Calculated properties

intermediate (INT) along the aqueous-phase pathway for W–O bond breaking by F⁻ in the WO2(OH)-OWO2OH cluster model of WO3, no further explicit waters, etchant at 1 mol/L, a path on which the metal first binds the new group; at this point: with the bond whole and a new group other than water on the metal by B3LYP-D4/C-PCM → W-O distance (bond to the leaving group) 1.914 Å, W-F distance (new bond) 1.932 Å, angle between the new bond and the bond to the leaving group 153 degrees
second transition state for W–O bond cleavage in WO2(OH)-OWO2OH (WO3 cluster model) by H3PO4 in aqueous solution, no further explicit waters, etchant at 1 mol/L, a path on which the metal first binds the new group; at this point: W-O forms by B3LYP-D4/C-PCM → W-O distance (bond to the leaving group) 1.920 Å, magnitude of the imaginary frequency 74 cm-1, W-O distance (forming bond) 2.785 Å, angle between the forming bond and the bond to the leaving group 84 degrees
transition state 1 in the aqueous-phase W–O scission of the WO3 model cluster WO2(OH)-OWO2OH by H3PO4, 1 further explicit water, etchant at 1 mol/L, a path on which the metal first binds the new group; at this point: W-O forms by B3LYP-D4/C-PCM → W-O distance (bond to the leaving group) 1.861 Å, magnitude of the imaginary frequency 57 cm-1, W-O distance (forming bond) 2.887 Å, angle between the forming bond and the bond to the leaving group 79 degrees
the second transition state in the aqueous cleavage of the W-O bond of WO2(OH)-OWO2OH (a cluster model of WO3) by H2O2 (keeping its O-O bond), 3 further explicit waters, etchant at 1 mol/L, a path on which the metal first binds the new group; at this point: H transfer by B3LYP-D4/C-PCM → W-O distance (bond to the leaving group) 1.971 Å, magnitude of the imaginary frequency 406 cm-1